Calculated properties

rhombohedral ordered Sn0.0625Ge0.0625Si0.875 (#146) by PBEsol -> GeSi7–SnSi7 mixing energy (R3 endmembers as reference) 2.404 meV per atom